First-principles data

We ran HSE06 ΔSCF on r2SCAN+rVV10 geometries on a surface Hf atom (bonded to 4 F and 4 O; 2.2 Å below the adsorbate-free surface's top heavy atom) beside intact adsorbed SiH2(NHtBu)2 on fluorinated m-HfO<sub>2</sub>(-111) slab with 18.3 F atoms per nm² of surface (coverage = 0.76/nm2) (remark: its lab check passed, but had no case like this; the surface is metastable, as it has a lower form; a bond of the surface opens; less sure, as electrons probably drifted into a level that the hole pulls down; less sure for a transition metal in a compound) and found that its core-level Hf 4f7/2 binding-energy shift (relative to the substrate's own line) is 1.03 eV.